First-principles data

At the r2SCAN level, CsZnVO$_{4}$·H$_{2}$O (space group #1) shows a crystallographic density D$_{x}$ of 3.97 g/cm^3, a formation energy ΔE$_{cp}$ relative to the most competing phases of 24 meV atom⁻¹ and an atomisation energy per atom of 4.49 eV per atom.
According to PBEsol, Zr$_{7}$Li$_{2}$S$_{9}$ (space group #156) has a crystallographic density D$_{x}$ of 5.08 g/cm^3 and a total DOS at the Fermi energy of 0.33 per eV per atom.
According to r2SCAN+rVV10, PaSr$_{2}$P$_{3}$ (space group #15) has a crystallographic density D$_{x}$ of 5.23 g/cm^3, a formation energy ΔE$_{cp}$ relative to the most competing phases of 38 meV atom⁻¹ and an atomisation energy per atom of 4.97 eV per atom.
According to r2SCAN+rVV10, PbHfO3 (space group R3c) has a crystallographic density D$_{x}$ of 10.27 g/cm^3, a formation energy ΔE$_{cp}$ relative to the most competing phases of 11 meV atom⁻¹ and an atomisation energy per atom of 6.48 eV per atom.